{"compound": "PbGdAgSe3", "space_group": "P21/m", "method": "r²SCAN+rVV10", "magnetization M [μB per atom]": 0.0}
{"compound": "Ti6Sn5", "space_group": "P63/mmc", "method": "r2SCAN", "magnetization M [μB per atom]": 0.0}
{"compound": "Cs2UNp2S6", "space_group": "C2/m", "method": "r²SCAN+rVV10", "magnetization M [μB per atom]": 0.9}
{"compound": "CaLa2Ni9", "space_group": "R3m", "method": "r2SCAN", "magnetization M [μB per atom]": 0.2}
{"compound": "monoclinic LaCeY₂N₄", "space_group": "P2/m", "method": "r2SCAN", "magnetization M [μB per atom]": 0.0}
{"compound": "Gd2MoO3(SeO3)3", "space_group": "P-1", "method": "r2SCAN", "magnetization M [μB per atom]": 0.0}
{"compound": "Ag2MnAlTe4", "space_group": "I-4", "method": "r²SCAN+rVV10", "magnetization M [μB per atom]": 0.5}
{"compound": "tetragonal Ti₄NbPt₅", "space_group": "P4/mmm", "method": "r2SCAN", "magnetization M [μB per atom]": 0.0}
{"compound": "Hf2Mn3Ga", "space_group": "P63/mmc", "method": "r2SCAN", "magnetization M [μB per atom]": 0.0}
{"compound": "Cs2OsCl4F2", "space_group": "I4/mmm", "method": "r²SCAN+rVV10", "magnetization M [μB per atom]": 0.0}
{"compound": "monoclinic RaCoTeO₆", "space_group": "C2", "method": "r²SCAN+U", "magnetization M [μB per atom]": 0.0}
{"compound": "Ba3NiSn2O9", "space_group": "P-3m1", "method": "r²SCAN+U", "magnetization M [μB per atom]": 0.0}